Formula  Symmetry  Case  Functional  Electron affinity [eV]
zinc-blende AlP  F-43m  (110) surface, 5.8 Å film  PBEsol  5.23